Computed values

r2SCAN+rVV10 predicts that Y,Ti-codoped m-ZrO$_2$ (P21/c), 6.25% Y and 3.12% Ti per cation site, compensating V_O on 1.56% of O sites (fully relaxed, single Zr$_{29}$Y$_2$TiO$_{63}$ SQS) has an effective coordination number of Y of 6.7, a mean bond length of Y of 2.261 Å, an effective coordination number of Zr of 6.6, a mean bond length of Zr of 2.140 Å, an effective coordination number of Ti of 5.3 and a mean bond length of Ti of 1.967 Å.

RPBE + harmonic transition-state theory on rescaled rev-vdW-DF2 geometries and vibrations predicts that hydrogen in-diffusion at the stepped Mo(321) surface (H areal density 1.8 × 10¹⁴ cm⁻², depth 0–2.15 Å → 2.15–4.3 Å, lowest-energy subsurface site in each range, w/o tunneling) has a log10 of the rate constant in s⁻¹ (200 °C) of 11.1, a log10 of the rate constant in s⁻¹ (300 °C) of 11.5 and a log10 of the rate constant in s⁻¹ (400 °C) of 11.8.

r2SCAN on r2SCAN+rVV10 geometries predicts that a Si atom (in H2ISi; bonded to 2 H and I, and to N of the surface) of the adsorbed product of the step N-H* + SiH2I2 → N-SiH2I* + HI on (0001) surface of β-Si$_3$N$_4$ with NH$_2$ and NH coverages of 6.0 and 6.0 nm⁻² (θ = 0.67 nm⁻²) (remark: the product may have lower forms) has a Bader charge of Si (ground state) of 2.65 e, a Bader charge of Si (with the core hole, counting its charge) of 1.85 e and an adsorbate's gain of Bader electrons with the core hole (which overstates the charge transfer) of 0.37.

PBEsol + defect scattering theory predicts that off-center P_Sc in Al$_3$Sc (Pm-3m, no. 221) (remark: not checked against measurements) has a residual resistivity in the dilute limit of 15.7 μΩ cm per at.%.

ωB97X-D3(BJ) predicts that the gas-phase protonolysis TS for WCl$_5$ + CH$_3$OH → W(CH$_3$O)Cl$_4$ + HCl (doublet reaction channel) has a H-Cl distance (forming bond) of 1.45 Å and a H-Cl Mayer bond order (forming bond) of 0.66.

r2SCAN predicts that a free-standing (110) slab, 0.63 nm thick, of RuAl (Pm-3m, no. 221) (slab of 3 atomic layers, ordered O adlayer (7.9 atoms/nm²) on the top surface) (remark: magnetic here, unlike the bulk, perhaps spuriously; functionals differ widely on its moments) has a density of states at the Fermi level (per atom of the conductor) of 0.682 states/(eV atom).

PBEsol ΔSCF on r2SCAN+rVV10 geometries predicts that an N atom (in C12H34N4Zr; bonded to H, 2 C and Zr) of reacted Zr(NEtMe)4 (turned into C12H34N4Zr (with H2 from the slab, on O)) on a-SiO$_2$ functionalized with OH at 4.1 groups/nm² (θ = 0.69 nm⁻²) (remark: not checked against measurements; one small patch, and a learned potential made the glass; the surface is metastable, as it has a lower form; other products may be lower) has a core-level N 1s binding-energy shift (relative to N bonded to 2 C and Zr in gaseous Zr(NEtMe)4) of 3.19 eV.

PBEsol ΔSCF on r2SCAN+rVV10 geometries gives an O atom (bonded to S) of intact adsorbed MeSO3H on a-Al$_2$O$_3$ functionalized with OH at 7.2 groups/nm² (θ = 0.90 nm⁻²) (remark: not checked against measurements; one small patch, and a learned potential made the glass; the surface is metastable, as it has a lower form; at best metastable, as a reacted form is lower) a core-level O 1s binding-energy shift (relative to O bonded to S in gaseous MeSO3H) of -0.87 eV.

HSE06-D3(BJ)//r2SCAN+rVV10 gives the etch step (*Ge)SiF3 + HF(g) → *GeH + SiF4(g) (HF breaking the last Si-Ge back bond; once the site has reacted with 2 F2; Ge in place of two of the site's Si neighbours) on Si(100)-(2×1):F with one F on each dimer atom (lateral cell area of 1.18 nm²) (remark: r2SCAN+rVV10 missed its lab check on barriers; a barrierless path may exist; a higher saddle may lie on the way; a lower path may exist; other bonds change too; the saddle covers only a later part of the step; the saddle covers only part of the step) a reverse barrier (from the adsorbed products) of 2.07 eV.

B2GP-PLYP-D3(BJ)//ωB97X-D3(BJ) predicts that the gas-phase ion-pair formation e⁻ + AlH2(NH2) → AlH(NH2)⁺ + H⁻ + e⁻ (remark: not checked against measurements) has a thermochemical threshold energy at 0 K of 9.88 eV.

ωB97M-V//ωB97X-D3(BJ) predicts that gaseous Nb(NMe2)3 (name: tris(dimethylamido)niobium) has a ground-state spin multiplicity of 3.

harmonic transition-state theory on RPBE//rev-vdW-DF2 gives cyclo[C(CH$_2$CH$_3$)(SiI)CHCHCHCH]* → EtCp* + SiI* on Si-terminated CoSi$_2$(111) a log10 of the forward rate constant in s⁻¹ (200 °C) of 8.6, a log10 of the forward rate constant in s⁻¹ (300 °C) of 9.6, a log10 of the forward rate constant in s⁻¹ (400 °C) of 10.4 and a log10 of the backward rate constant in s⁻¹ (300 °C, per site at unit coverages) of 3.6.

HSE06 on r2SCAN+rVV10 geometries predicts that Y-doped rocksalt GaN with 41.7% of the cation sites substituted (fully relaxed, single Ga$_{28}$Y$_{20}$N$_{48}$ SQS) (remark: the same calculation in r2SCAN+rVV10 missed its lab check) has an energy relative to the wurtzite phase of 341.2 meV per formula unit.

ωB97X-D3(BJ) gives the gas-phase reaction Al(CH3CH(CH3)O)(CH3)2 + Si(OH)(OSiH3)3 → Al(OSi(OSiH3)3)(CH3CH(CH3)O)(CH3) + CH4 (second reactant: a molecular model of a lone silanol; surface modeled: silica) (remark: the new group bends back onto the metal, which a surface may not allow) a Al-O distance (new bond in the first product) of 1.72 Å, a Al-O Mayer bond order (new bond in the first product) of 1.05 and a Hirshfeld charge on the Al in the first product of 0.58 e.

r2SCAN gives Ru at the Y position ($\mathrm{Ru_{Y}}$) in yttrium aluminum garnet (Y$_3$Al$_5$O$_{12}$) (remark: the spin is unsure) a local moment on the Ru atom (charge -2, in its PAW sphere) of 0.95 μB.

ωB97M-V/C-PCM//B3LYP-D4 predicts that the aqueous cleavage of the Si-Si bond of Si(GeH3)2(OH)-SiH3 (a cluster model of SiGe) by water (3 further explicit waters, in pure water, direct path with no adduct) (remark: this method missed its lab check; the change with temperature is unreliable) has a log10 of the Eyring rate per bond in s⁻¹ (80 °C, in pure water) of -5.6 and a log10 of the Eyring rate per bond in s⁻¹ (160 °C, in pure water) of -3.7.

harmonic transition-state theory on optB88-vdW//rev-vdW-DF2 gives the conversion of adsorbed AlH(CH3)2Cl and adsorbed RhCl2 into adsorbed AlH(CH3)Cl and adsorbed Rh(CH3)Cl2 on Al/Rh-terminated RhAl(110) (remark: the same calculation in rev-vdW-DF2 missed its lab check on barriers; the barrier may be far too high, as the path may not begin at the reactant's lowest pose) a log10 of the backward rate constant in s⁻¹ (300 °C, per site at unit coverages) of 3.3.

HSE06 gives Mn on Hf's site in monoclinic HfO2 (P21/c) (charge 0, spin 3/2, about C1 symmetry, nucleus: Hf with 7 O at 2.04 to 2.22 Å, 3.1 Å from the atom with the most spin) (remark: hardly checked against measurements for such a metal; the isotropic part lacks core polarization) an isotropic ¹⁷⁷Hf hyperfine coupling a of 8.30 MHz and an axial ¹⁷⁷Hf hyperfine coupling b (A∥ = a + 2b) of 0.52 MHz.

CCSD(T)//ωB97X-D3(BJ) predicts that the gas-phase ion-pair formation e⁻ + MoEtCl → MoEt⁺ (rearranged) + Cl⁻ + e⁻ (remark: not checked against measurements) has a thermochemical threshold energy at 0 K of 7.55 eV.

LAK on r2SCAN geometries gives an In atom (bonded to 5 O; to 6 O without the defect; 2.72 Å from the defect) at interstitial H (charge +1; as a hydroxyl; nearest metals In at 2.7 Å, In at 2.7 Å, In at 2.7 Å, Ga at 3.0 Å and In at 3.3 Å) in amorphous In-Ga mixed oxide with a molar In-to-Ga ratio of 1:1 (remark: such values missed their lab check, which had only other elements; a learned potential made the glass) a quadrupole coupling C_Q of ¹¹⁵In of 309 MHz.

r2SCAN gives Au (remark: not checked against measurements) a Fermi surface area summed over both spins of 35.9 Å⁻², a mean Fermi velocity of 14.5 ×10⁵ m/s and a density of states at the Fermi level of 0.269 states/(eV atom).

HSE06 gives interstitial H near the Al$_2$O$_3$/Si(001) interface (0.2 Å into the Si from interface 2, the lower (001) face of Si against Al2O3, bonded to 1 O at charge +1, bonded to 1 Si at charge -1) (remark: one site in one model; a metastable level; this method missed its lab check) a transition level above valence band of amorphous Al2O3 (0/-1) of 3.81 eV and a transition level below conduction band of amorphous Al2O3 (0/-1) of 1.63 eV.

PBEsol on HSE06 geometries predicts that interstitial H (charge -1; 5.0 Å into the amorphous Al2O3 from the interface at the N face (000-1) of GaN; nearest its centre are H at 0.0 Å, Al at 1.8 Å and Al at 2.0 Å) in a stack of (0001) GaN capped with Al$_2$O$_3$ (remark: atoms' shifts narrowly missed their lab check; one small model of the interface; the glass has partly ordered) has an initial-state Al 2p binding-energy shift caused by the defect (one atom 1.8 Å from the defect's centre) of -0.59 eV, an initial-state Al 2p binding-energy shift caused by the defect (one atom 2.0 Å from the defect's centre) of -0.24 eV, an initial-state O 1s binding-energy shift caused by the defect (one atom 2.3 Å from the defect's centre) of -0.55 eV, an initial-state O 1s binding-energy shift caused by the defect (one atom 2.4 Å from the defect's centre, the 3rd highest in value of 3 sorts there) of -0.67 eV, an initial-state O 1s binding-energy shift caused by the defect (one atom 2.4 Å from the defect's centre, the 2nd highest in value of 3 sorts there) of -0.43 eV and an initial-state O 1s binding-energy shift caused by the defect (one atom 2.4 Å from the defect's centre, the highest in value of 3 sorts there) of -0.35 eV.

a mean-field microkinetic model on rev-vdW-DF2 (worse than guessing on published processes) predicts that NiSi$_2$-on-NiSi$_2$(111) thermal ALD (Si termination, Ni(iPr-dad)2 precursor, then SiH$_3$N(CH$_3$)$_2$ reactant) (doses: 10 Pa for 2 s then 100 Pa for 10 s, with 5 s purges, iPr-dad: 1,4-diisopropyl-1,4-diazabutadiene) (remark: this model missed its lab check; growth from the precursor alone may be false; the model has no sink for the precursor's carbon, so any that stays limits growth; no growth of NiSi2, with solid C favoured; that may be false, as this functional puts deposition too far uphill; a gap in growth may be false, as a full layer can jam in the model) has a net Ni growth per cycle (300 °C) of 0.020 atoms/nm² and a net Si growth per cycle (300 °C) of 0.041 atoms/nm².